Simulation summary

(111) cleavage through a layer of interstitial H in Al in No. 225 (Γ_H = 1.61 nm⁻² (1 per 9 primitive 2D cells), cell charge q = 0, cleaved between atomic planes spaced by 2.30 Å) was studied in r2SCAN meta-GGA, where its decohesion energy without relaxation at a separation of 0.25 Å beyond the equilibrium interplanar spacing equals 0.147 J m⁻², its decohesion energy without relaxation at a separation of 0.45 Å beyond the equilibrium interplanar spacing equals 0.382 J m⁻², its decohesion energy without relaxation at a separation of 0.65 Å beyond the equilibrium interplanar spacing equals 0.628 J m⁻², its decohesion energy without relaxation at a separation of 0.9 Å beyond the equilibrium interplanar spacing equals 0.894 J m⁻², its decohesion energy without relaxation at a separation of 1.4 Å beyond the equilibrium interplanar spacing equals 1.263 J m⁻² and its decohesion energy without relaxation at a separation of 2.2 Å beyond the equilibrium interplanar spacing equals 1.551 J m⁻².
Cleavage through a sheet of Sc on Cu sites in the (111) plane of Cu in Fm-3m (4.52 Sc per nm² or 1 per 4 primitive cells of the plane, neutral cell, cut between atomic planes 2.06 Å apart) was studied in r2SCAN meta-GGA, where its decohesion energy without relaxation at a separation of 2.2 Å beyond the equilibrium interplanar spacing equals 2.632 J m⁻² and its unrelaxed cleavage energy at full separation equals 2.884 J m⁻².